Calculations on the zinc gold fluoride ZnAuF6 (P21/c) with r2SCAN yield a m*_DOS (electrons) of 4.4 m0, an electron effective density of states (Nc) at 300 K of 2.3e+20 per cm³, an energy separation to the next conduction band of the same spin of 0.13 eV, a hole effective mass mh* of 5.8 m0, a valence band DOS mass of 7.5 m0 and an effective valence band density of states (300 K) of 5.2e+20 per cm³.

With r2SCAN, we obtain for In2P2O7 (P21/c) a m*_DOS (electrons) of 1.7 m0, an electron effective density of states (Nc) at 300 K of 5.7e+19 per cm³, an energy separation to the next conduction band of 0.00 eV, a hole effective mass mh* of 5.7 m0, a valence band DOS mass of 7.0 m0 and an effective valence band density of states (300 K) of 4.6e+20 per cm³.

Calculations on Sr11Ge4N6 (P4/nbm) with r2SCAN yield a m*_DOS (electrons) of 4.5 m0, an electron effective density of states (Nc) at 300 K of 2.4e+20 per cm³, an energy separation to the next conduction band of 0.00 eV, a hole effective mass mh* of 0.88 m0, a valence band DOS mass of 1.9 m0 and an effective valence band density of states (300 K) of 6.4e+19 per cm³.

Calculations on the strontium gadolinium tantalum oxide Sr2GdTaO6 (C2/m) with r2SCAN yield a m*_DOS (electrons) of 0.61 m0, an electron effective density of states (Nc) at 300 K of 1.2e+19 per cm³, an energy separation to the next conduction band of the same spin of 0.25 eV, an energy distance to the bottom of the conduction band of opposite spin of 0.22 eV, a hole effective mass mh* of 1.9 m0 and a valence band DOS mass of 2.0 m0.

With r²SCAN+rVV10, we obtain for C2O2N2Br2 (P212121) a m*_DOS (electrons) of 16 m0, an electron effective density of states (Nc) at 300 K of 1.6e+21 per cm³, an energy separation to the next conduction band of 0.00 eV, a hole effective mass mh* of 3.7 m0, a valence band DOS mass of 3.7 m0 and an effective valence band density of states (300 K) of 1.8e+20 per cm³.

Calculations on the strontium lutetium silver sulfide SrLuAgS3 (C2/m) with r2SCAN yield a m*_DOS (electrons) of 0.49 m0, an electron effective density of states (Nc) at 300 K of 8.5e+18 per cm³, an energy separation to the next conduction band of 0.72 eV, a hole effective mass mh* of 0.65 m0, a valence band DOS mass of 1.2 m0 and an effective valence band density of states (300 K) of 3.1e+19 per cm³.

With r²SCAN+rVV10, we obtain for the francium rubidium europium chloride Fr2RbEuCl6 (R-3m) a m*_DOS (electrons) of 5.4 m0, an electron effective density of states (Nc) at 300 K of 3.2e+20 per cm³, an energy separation to the next conduction band of the same spin of 4.49 eV, an energy distance to the bottom of the conduction band of opposite spin of 3.97 eV, a hole effective mass mh* of 5.1 m0 and a valence band DOS mass of 4.6 m0.

Calculations on Cm6WO12 (R-3) with r2SCAN yield a m*_DOS (electrons) of 13 m0, an electron effective density of states (Nc) at 300 K of 1.1e+21 per cm³, an energy separation to the next conduction band of the same spin of 0.09 eV, a hole effective mass mh* of 8.8 m0, a valence band DOS mass of 9.8 m0 and an effective valence band density of states (300 K) of 7.7e+20 per cm³.

With r²SCAN+rVV10, we obtain for C16H16N2 (Cc) a m*_DOS (electrons) of 2.3 m0, an electron effective density of states (Nc) at 300 K of 8.5e+19 per cm³, an energy separation to the next conduction band of 0.04 eV, a hole effective mass mh* of 7.4 m0, a valence band DOS mass of 11 m0 and an effective valence band density of states (300 K) of 9.6e+20 per cm³.

With r²SCAN+U, we obtain for SrFe3O(PO4)3 (P21/m) a m*_DOS (electrons) of 5.4 m0, an electron effective density of states (Nc) at 300 K of 3.1e+20 per cm³, an energy separation to the next conduction band of the same spin of 0.02 eV, an energy distance to the bottom of the conduction band of opposite spin of 0.65 eV, a hole effective mass mh* of 3.6 m0 and a valence band DOS mass of 3.1 m0.

With r²SCAN+U, we obtain for the strontium titanium oxide SrTi4O8 (P-1) a m*_DOS (electrons) of 3.6 m0, an electron effective density of states (Nc) at 300 K of 1.7e+20 per cm³, an energy separation to the next conduction band of the same spin of 0.04 eV, a hole effective mass mh* of 8.2 m0, a valence band DOS mass of 15 m0 and an effective valence band density of states (300 K) of 1.5e+21 per cm³.

With r²SCAN+rVV10, we obtain for GaGeS3 (C2/m) a m*_DOS (electrons) of 0.69 m0, an electron effective density of states (Nc) at 300 K of 1.5e+19 per cm³, an energy separation to the next conduction band of 0.56 eV, a hole effective mass mh* of 0.86 m0, a valence band DOS mass of 1.4 m0 and an effective valence band density of states (300 K) of 4.1e+19 per cm³.